First-principles data

Within DFT (r2SCAN), AgCO3 (C2/c) (remark: without LO-TO splitting) is found to have an ω_max(Γ) of 1443 cm⁻¹. α-LaSc3(BO3)4 was studied in DFT (r2SCAN) (remark: without LO-TO splitting), where its ω_max(Γ) equals 1355 cm⁻¹. Within r²SCAN+U, Ca2FeMoO6 (C2/m) (remark: has imaginary modes; without LO-TO splitting) is found to have an ω_max(Γ) of 757 cm⁻¹. Within DFT (r2SCAN), tetragonal Cu8O7 (I-4m2) (remark: without LO-TO splitting) is found to have an ω_max(Γ) of 676 cm⁻¹.